Calculated properties

Compound	Space group	Functional	D$_{calc}$ [g/cm3]	ΔE vs. competing phases [meV atom⁻¹]	Cohesive energy [eV atom⁻¹]	Fermi-level density of states [per eV per atom]
Cs3KIrSi22	P42/mmc	r²SCAN	3.65	62	4.23	0.29